First-principles data

PBEsol on rescaled r2SCAN geometries run on tantalum [Im-3m], S–vacancy complex (remark: not checked against measurements) finished: common logarithm of the vacancy content per matrix atom that puts half of the S in S–vacancy complexes at 100 °C = -40.7, common logarithm of the vacancy content per matrix atom that puts half of the S in S–vacancy complexes at 400 °C = -23.1, common logarithm of the vacancy content per matrix atom that puts half of the S in S–vacancy complexes at 800 °C = -14.9